bare NiAl (110) substrate, surface Ni atom (bonded to 6 Al and 4 Ni, and to C of the adsorbate; level with the adsorbate-free surface's top heavy atom) beside reacted Cr(CO)6 (split into C5CrO5 (on Al and Ni) and CO (on Ni)), coverage 1.08 × 10¹⁴ cm⁻² / r²SCAN ΔSCF on r²SCAN+rVV10 geometries (remark: its lab check passed, but had no case like this; other products may be lower) / binding energy E_b of the nickel 2p3/2 level with respect to the Fermi energy after calibration to one experimental line 853.82 eV / ΔE_B(Ni 2p3/2) relative to the substrate line 0.95 eV / Ni 2p3/2 BE shift from the substrate line (initial-state part only) 0.96 eV / screening component of the substrate-referenced nickel 2p3/2 binding-energy shift -0.01 eV
pristine (010) facet of Pnma NiSi (smallest lattice constant b), surface Ni atom (bonded to 4 Si, and to C and In of the adsorbate; 0.4 Å above the adsorbate-free surface's top heavy atom) beside intact adsorbed InMe3, coverage 0.89 × 10¹⁴ cm⁻² / PBEsol ΔSCF on r²SCAN+rVV10 geometries (remark: its lab check passed, but had no case like this; the thin slab distorts; the surface is metastable, as it has a lower form; partly dissociated, with a bond stretched by over 18%; its calibration, in a metal, may not carry over; at best metastable, as a reacted form is lower) / binding energy E_b of the nickel 2p3/2 level with respect to the Fermi energy after calibration to one experimental line 853.14 eV